Calculated properties

Crystal	Symmetry	System	Theory	Remark	Result
amorphous InGaZnO₄	-	O atom (bonded to 2 In and 2 Zn; 2.99 Å from the defect) at an O vacancy holding one H (charge -1; as H on metal; the missing O was bonded to 2 Ga and 1 Zn; nearest metals In at 2.0 Å, In at 2.1 Å, In at 2.4 Å, Ga at 2.8 Å and Ga at 3.5 Å)	r2SCAN	such values missed their lab check; a learned potential made the glass; it may ionize in a larger cell; metals trap two of the electrons, and in HSE06 such forms are almost never as stable as charge +1	¹⁷O quadrupolar coupling constant C_Q -3.63 MHz; quadrupolar asymmetry parameter ηQ 0.34
gaseous C7F8	-	name: octafluorotoluene	PBE0-D3(BJ)//ωB97X-D3(BJ)	-	IP_vert 10.00 eV; adiabatic ionization energy (AIE) 9.59 eV
the second transition state in the aqueous cleavage of the Si-O bond of Si(CH2Cl)(OH)2-OSiH3 (a cluster model of a low-k film or a silane's monolayer) by H3PO4	-	3 further explicit waters, etchant at 1 mol/L, associative path; at this point: Si-O breaks and H transfer	ωB97M-V/SMD//B3LYP-D4	-	Wiberg bond index of the Si–O bond to the leaving group 0.38; IAO partial charge of the central Si 1.79 e; net atomic charge of the leaving O from IAO population analysis -0.91 e
ZnO (hexagonal, P63mc) with 2.78% Ti occupancy on the Zn site (1.2×10²¹ cm⁻³)	-	without spin-orbit coupling, periodic arrangement of neutral dopant atoms, undoped bulk r2SCAN cell dimensions	HSE06 on r2SCAN geometries	not checked against measurements	EF − EC 1.672 eV
In-Ga-Zn oxide (amorphous, 1:1:2 metal atomic ratio)	-	O atom (bonded to 1 In, 1 Ga and 1 Zn; 2.84 Å from the defect) at interstitial H (charge -1; as a hydroxyl; nearest metals Zn at 2.3 Å, Zn at 2.3 Å, Ga at 2.5 Å, Ga at 2.8 Å and In at 3.0 Å)	LAK on r2SCAN geometries	such values missed their lab check; a learned potential made the glass; metals trap two of the electrons, and in HSE06 such forms are almost never as stable as charge +1	¹⁷O quadrupolar coupling constant C_Q 4.38 MHz
a-SrTiO₃	-	reaction Sr-O + H2O → Sr-OH + H-O of one molecule with one Sr-O bond, at one 2.65 Å bond picked as typical, with the attacked Sr bonded to 7 O, and the leaving O to 1 Ti and 3 Sr at angles of 101°, 116° and 125° to the bond, in the product	r2SCAN+rVV10	a learned potential made the glass; other bonds change too	QTAIM charge of the attacked Sr center 1.65 e; Bader charge of the leaving oxygen -1.35 e; net atomic charge of the molecule's O from Bader analysis -1.35 e; partial charge (Bader) on the transferred H 0.56 e
Mo(110)-(2×1) with 0.5 ML of O in threefold hollow sites	-	C atom (bonded to H and 2 C; one of 3 alike) of intact adsorbed pyridine, adsorbed at an areal density of 0.89/nm²	r2SCAN on r2SCAN+rVV10 geometries	-	C Bader charge (ground state) 0.00 e; net Bader charge of the core-ionized carbon atom, core-hole charge included -1.26 e; ΔN_Bader of the adsorbate (core-hole state minus ground state, overestimates charge transfer) 0.83; peak-to-peak variation of the initial-state carbon 1s shift among like atoms 0.28 eV
Si-Si bond cleavage in Si(OH)₃-SiH₃ (a cluster model of silicon) by F⁻ in aqueous solution	-	2 additional explicit H₂O, etchant at 1 mol L⁻¹, associative reaction path	PBE0-D3(BJ)/SMD//B3LYP-D4	this method missed its lab check; the change with temperature is unreliable; B3LYP-D4 and ωB97M-V disagree, so the saddle may be misplaced	log10 of the Eyring rate constant per bond (s⁻¹) at 80 °C and 1 M etchant 5.4
In-Ga-Zn oxide (amorphous, 3:1:2 metal atomic ratio)	-	In atom (with a share of the trapped electrons; neighbours O at 2.10, 2.19, 2.22 and 2.34 Å; nearest metal In at 2.81 Å; 3.29 Å from the defect) at interstitial H (charge -1; as a hydroxyl; nearest metals In at 2.6 Å, In at 2.7 Å, In at 3.0 Å, In at 3.0 Å and In at 3.1 Å)	r2SCAN	such values missed their lab check, which had only other elements; a learned potential made the glass; the structure isn't a minimum in HSE06; it may ionize in a larger cell; metals trap two of the electrons, and in HSE06 such forms are almost never as stable as charge +1; includes a lasting rearrangement of the glass	nuclear quadrupole interaction constant C_Q(¹¹⁵In) -227 MHz; quadrupolar asymmetry parameter ηQ 0.22
H-terminated Ge(111) (one H per surface Ge atom)	-	etch step (*Ge)3GeF + HF(g) → (*Ge)2GeF2 + *GeH (HF breaking the Ge-Ge back bond), simulation box with 1.25 nm² in-plane area	r2SCAN+rVV10	not checked against measurements	adsorption energy E_ads before reaction (negative = exothermic) -0.47 eV; ΔE (separated reactants → product) 0.24 eV
intermediate in the aqueous oxidation of the Si-Si bond of Si(SiH3)(OH)2-SiH3 (a cluster model of silicon) by peracetic acid with HF	-	3 further explicit waters, etchant at 1 mol/L, its parts already together, multistep oxidation; at this point: adduct	ωB97M-V/SMD//B3LYP-D4	-	Wiberg bond index (WBI) for the Si-Si bond to the departing group 0.88; IAO partial charge of the central Si 1.06 e; net atomic charge of the leaving Si from IAO population analysis 0.33 e
pair of neutral Ar and Ta atoms in vacuum	-	lowest-lying state found, measured from the free-atom dissociation limit	scalar-relativistic CCSD(T)	not checked against measurements	V(r = 0.45 Å) 2470.2 eV; V(r = 0.5 Å) 1767.0 eV; V(r = 0.6 Å) 970.4 eV; V(r = 0.7 Å) 575.3 eV; V(r = 0.8 Å) 353.1 eV; V(r = 0.9 Å) 220.6 eV
BaPtIn₂	Cmcm	r2SCAN-optimized geometry with lattice parameters a < c < b	HSE06 + Boltzmann transport with a constant mean free path	the same calculation in r2SCAN missed its lab check; the mean Hall coefficient's sign depends on the scattering that is assumed	initial slope dρ_H/dB of the ordinary Hall resistivity for B ∥ a at 295 K (negative if electron-like) -5.29 ×10⁻¹⁰ m³/C; ordinary RH (B ∥ b, B → 0, 295 K) 2.17 ×10⁻¹⁰ m³/C; RH (ordinary, B → 0, B ∥ c, T = 295 K, negative if electron-like) 0.821 ×10⁻¹⁰ m³/C; direction-averaged initial slope dρ_H/dB of the ordinary Hall resistivity at 295 K (negative if electron-like) -0.766 ×10⁻¹⁰ m³/C
vacuum-separated ZrO₂ (110) slab containing 6 cation planes and constructed from the tetragonal structure (space group P42/nmc)	-	indices referred to a 3.6 × 3.6 × 5.2 Å cell, 1 O adsorbed as peroxide per 26 Å² surface cell on each side	one-shot HSE06 on r2SCAN+rVV10 orbitals and geometries	not checked against measurements; it may have no barrier to the lower form; only metastable; the k-mesh can miss a band edge	χ (bulk CBM, two-surface average) 3.02 eV
methylated amorphous SiO2 (a model of SiOCH), with 2.8 Si-CH3 and 1.4 OH per nm²	-	reaction O-H* + Si2Cl6 → O-SiCl3* + SiHCl3, 1.45 nm² cell, gas at 10 Pa	transition-state theory on r2SCAN+rVV10	this method missed its lab check on sticking probabilities; one patch of a glass that a learned potential made; the slab may have a lower form; with estimated vibrations	log10 of the forward prefactor in s⁻¹ at 250 °C, with the adsorbed state as the initial state 11.0; log10 of the first-order rate constant for reaction of the adsorbed species, in s⁻¹, at 250 °C -3.8
a-InGaO (In:Ga = 2:1)	-	In atom (bonded to 5 O at 2.02 to 2.22 Å), pristine, quenched model 1	LAK on r2SCAN geometries	such values missed their lab check, which had only other elements; a learned potential made the glass	nuclear quadrupole interaction constant C_Q(¹¹⁵In) 282 MHz